According to r2SCAN meta-GGA, a Ni atom occupying an Al lattice site (NiAl) in wurtzite AlN (net charge: -1, number of unpaired electrons: 2) has a Ni off-centering distance d<sub>off</sub> of 0.05 Å.